Computed values

rev-vdW-DF2 gives H adatom on Ru(0001) precovered with 15.7 Si atoms per nm² (surface cell area 1.59 nm²) (remark: this method missed its lab check on clean surfaces; the search may have missed a lower arrangement of the layer) a formation energy relative to H2(g) of -0.35 eV.
optB88-vdW//rev-vdW-DF2 gives SiH3 on F-precovered Mo(110) (10.7 F/nm²) (surface cell area 1.12 nm²) (remark: the same calculation in rev-vdW-DF2 missed its lab check on clean surfaces; the layer rearranges into a higher form than its reference, and a lower one may exist; an adsorbed state may be short-lived; the layer has a lower arrangement that the search missed) a formation energy relative to SiH4(g) and H2(g) of -1.56 eV and a coverage-induced change in adsorption energy from the clean surface (positive if weaker) of 0.39 eV.
HSE06 (relaxed in HSE06) gives interstitial O in a-InGaZnO4 at a reduced density of 5.53 g/cm³ (at a site where it rests at charge 0 as a peroxide ion, with O bonded to In at 2.29 Å, In at 2.29 Å, and O bonded to In at 2.12 Å, In at 2.22 Å, In at 2.31 Å, Fermi level at the conduction band minimum, against ½O2) (remark: a learned potential made the glass; not checked against measurements, and a related check on crystals missed; one site in one model) an E^f (q = 0) of 1.25 eV, an E^f (q = -1) of 0.19 eV and an E^f (q = -2) of -1.24 eV.